DFT results

Compound & Case & Theory & Remark & Result \\
\hline
reaction Ir(MeCp)(chd)* → Ir(chd)* + (MeCp)* on Ir(111) precovered with 5.0 O per nm² & 1.61 nm² cell, chd: 1,3-cyclohexadiene & rev-vdW-DF2 & the barrier may be too high, as the path starts above the reactants' lowest state; DFT didn't follow the whole path & transition-state Ir–C bond length for the bond being broken 2.17 Å; imaginary frequency of the transition state (magnitude, rigid slab) 101 cm^-1; q$_{ads}$(TS), net Bader charge 0.53 e; zero-point energy contribution to the forward activation barrier -0.03 eV \\
conversion of Ir(CH$_3$CH(CH$_2$)CH$_3$)(CO)$_3$ + H to Ir(CO)$_3$ + CH$_3$CH(CH$_3$)CH$_3$ (all species adsorbed) on the Al/Ir termination of IrAl(110) & - & rev-vdW-DF2 & - & transition-state Ir–C bond length for the bond being broken 2.36 Å; C-H separation at the saddle point for the nascent bond 1.64 Å; imaginary frequency of the transition state (magnitude, rigid slab) 883 cm^-1; q$_{ads}$(TS), net Bader charge -1.10 e; zero-point energy contribution to the forward activation barrier 0.04 eV \\
the reaction Ir(CH2CCH2)* → Ir* + CH2CCH2* on Si-terminated IrSi(011) (axes b < a < c) & - & rev-vdW-DF2 & DFT didn't follow the whole path & transition-state Ir–C bond length for the bond being broken 3.44 Å; imaginary frequency of the transition state (magnitude, rigid slab) 88 cm^-1; q$_{ads}$(TS), net Bader charge -2.23 e; zero-point energy contribution to the forward activation barrier -0.03 eV \\